DFT results

According to r2SCAN meta-GGA, Bi2CdO5 [Pbca] has a calculated density of 8.48 g cm⁻³, a formation energy ΔEcp relative to the most competing phases of 9 meV atom⁻¹ and an energy of cohesion of 3.62 eV per atom.
At the r2SCAN meta-GGA level, KLiBaZnF6 [F-43m] shows a calculated density of 4.62 g cm⁻³, a formation energy ΔEcp relative to the most competing phases of -1 meV atom⁻¹ and an energy of cohesion of 4.44 eV per atom.
At the r2SCAN meta-GGA level, rhombohedral LiNbO3 [R3c] shows a calculated density of 4.64 g cm⁻³, a formation energy ΔEcp relative to the most competing phases of -27 meV atom⁻¹ and an energy of cohesion of 6.10 eV per atom. In experiments on it, the density is 4.64 g/cm³ (298 K).
According to r2SCAN meta-GGA, LiCa3OsO6 [R-3c] has a calculated density of 5.17 g cm⁻³, a formation energy ΔEcp relative to the most competing phases of -27 meV atom⁻¹ and an energy of cohesion of 5.52 eV per atom.
According to r2SCAN meta-GGA, Na2Ti2O5 [C2/m] has a calculated density of 3.03 g cm⁻³, a formation energy ΔEcp relative to the most competing phases of 56 meV atom⁻¹ and an energy of cohesion of 5.72 eV per atom. In experiments on Na2Ti2O5 (orthorhombic), the density is 3.42 g/cm³.
According to r2SCAN+U, MnPdO4 [Cmmm] has a calculated density of 6.29 g cm⁻³, a formation energy ΔEcp relative to the most competing phases of 36 meV atom⁻¹ and a N(EF) of 0.08 per eV per atom.
According to r2SCAN+rVV10, KAgSe2 [Pmmm] has a calculated density of 4.45 g cm⁻³, a formation energy ΔEcp relative to the most competing phases of 83 meV atom⁻¹, an energy of cohesion of 2.94 eV per atom and a N(EF) of 0.24 per eV per atom.
According to r2SCAN meta-GGA, SrCu6As4 [P-6m2] has a calculated density of 7.24 g cm⁻³, a formation energy ΔEcp relative to the most competing phases of 123 meV atom⁻¹, an energy of cohesion of 3.49 eV per atom and a N(EF) of 0.43 per eV per atom.
At the r2SCAN+U level, Rb2MnF6 [P63mc] shows a calculated density of 3.89 g cm⁻³ and a formation energy ΔEcp relative to the most competing phases of -62 meV atom⁻¹. In the lab, Rb2MnF6 (P63mc) shows a density of 3.98 g/cm³ (hexagonal, K2MnF6 type, X-ray density).
At the r2SCAN meta-GGA level, GdZnGaGe2 [P3m1] shows a calculated density of 6.98 g cm⁻³, a formation energy ΔEcp relative to the most competing phases of 13 meV atom⁻¹, an energy of cohesion of 3.67 eV per atom and a N(EF) of 0.12 per eV per atom.
According to r2SCAN+rVV10, TeCl [C2/m] has a calculated density of 4.61 g cm⁻³, a formation energy ΔEcp relative to the most competing phases of 29 meV atom⁻¹ and an energy of cohesion of 2.40 eV per atom.
At the r2SCAN meta-GGA level, MgZnTi2O6 [R3] shows a calculated density of 4.55 g cm⁻³, a formation energy ΔEcp relative to the most competing phases of 4 meV atom⁻¹ and an energy of cohesion of 5.91 eV per atom.
At the r2SCAN meta-GGA level, LiCaP [P-6m2] shows a calculated density of 2.17 g cm⁻³, a formation energy ΔEcp relative to the most competing phases of 159 meV atom⁻¹ and an energy of cohesion of 3.39 eV per atom.
At the r2SCAN+rVV10 level, wurtzite MgTe [P63mc] shows a calculated density of 3.77 g cm⁻³, a formation energy ΔEcp relative to the most competing phases of -493 meV atom⁻¹ and an energy of cohesion of 3.19 eV per atom. When MgTe (P63mc) is measured, the density is 3.86 g/cm³ (wurtzite, calculated density). When MgTe (phase not stated) is measured, the cohesive energy is 132 kcal/mol (four-coordinate structure).
At the r2SCAN meta-GGA level, CdIn4Sb4S [R3m] shows a calculated density of 5.42 g cm⁻³, a formation energy ΔEcp relative to the most competing phases of 37 meV atom⁻¹ and an energy of cohesion of 2.70 eV per atom.
At the r2SCAN meta-GGA level, CaZnF4 [I41/a] shows a calculated density of 3.97 g cm⁻³, a formation energy ΔEcp relative to the most competing phases of 13 meV atom⁻¹ and an energy of cohesion of 4.58 eV per atom.